{"compound": "BaPb3SbSe2Br", "space_group": "Immm", "method": "DFT (PBEsol)", "remark": "doubtful: the cell and its end members may not have kept one structure", "mixing energy relative to Ba4SbSe2Br and Pb4SbSe2Br in the I4/mmm structure [meV/atom]": 17.24}